Within r2SCAN+U+rVV10, Hg3CrO2F6 (R-3m) (remark: the magnetic order is undecided) is found to have a maximum local moment m_max of 1.73 μ_B, a J_s of 0.14 T and an energy of the lowest non-ferromagnetic order relative to the ferromagnetic state of 3 meV per magnetic atom. Within r2SCAN, FePd (Pmmm) is found to have a ΔE_f of -0.08 eV/atom. Ag3PO4 (P-4b2) was studied in r2SCAN, where its magnetic moment equals 0.00 μ_B/atom. Fe3Co3Si2 (R3m) was studied in r2SCAN, where its calculated band gap E_g equals 0.00 eV. Within r2SCAN+rVV10, Ca2Yb2Sb2O (I4/mmm) is found to have a ΔE_f of -1.83 eV/atom. Rb2SrSbI (P4/nmm) was studied in optB86b-vdW, where its ρ equals 3.58 g/cm³ and its energy relative to competing phases equals 58 meV atom⁻¹. MgGeO2(OH)2 (Pm) was studied in r2SCAN+rVV10, where its ρ equals 4.34 g/cm³, its energy relative to competing phases equals 14 meV atom⁻¹ and its E_coh per atom equals 4.64 eV/atom. Within r2SCAN, LiHS (Pnma) is found to have a ρ of 1.41 g/cm³, an energy relative to competing phases of -28 meV atom⁻¹ and an E_coh per atom of 3.16 eV/atom. Experimentally, LiHS (P42/mmc) has a density of 1.38 g/cm³.